Calculated properties

Crystal, Case, Functional, Maximum displacement magnitude u_max among sheet atoms [Å], Total magnetic moment μ_tot (spin contribution) [μ_B]
single H2 molecule on freestanding graphene with a pore formed by removing one six-carbon ring and substituting O for the 6 edge atoms, in its physisorption well, r2SCAN+rVV10, 0.01, 0.00